| crystal | space group | functional | electronic density of states near the Fermi level (within about 0.2 eV) [states/eV per atom] |
|---|---|---|---|
| orthorhombic NbTaN$_{2}$ | Pmc2$_{1}$ | OFR2 | 0.272 |